Simulation summary

| formula | functional | energy difference ΔE with respect to the starting configuration [eV] |
|---|---|---|
| Si: silicon with 1 P added and 3 Si removed, in charge state +1, structure 418f82 | PBEsol | -0.02 |